Calculated properties

| Crystal | Symmetry | Case | Theory | Result |
|---|---|---|---|---|
| Sn₃Rh₂RuU₃ | P-6 | - | DFT-PBEsol | net magnetic moment 0.62 μB/atom |
| ordered Ga₀.₈Al₀.₂P₀.₆As₀.₄(11-20) | R3m | 7.8 Å thin film | optB88-vdW | ionization energy 5.48 eV |